Computed values

At the r2SCAN+rVV10 on rescaled r2SCAN geometries level, the bound C–vacancy pair, with the vacancy on the Si site, in NbSi2 (space group P6_222, no. 180) (remark: not checked against measurements) shows a log10 of the vacancy concentration per host atom required to trap 50% of the C at 100 °C of -25.9, a log10 of the vacancy concentration per host atom required to trap 50% of the C at 400 °C of -14.7 and a log10 of the vacancy concentration per host atom required to trap 50% of the C at 800 °C of -9.4.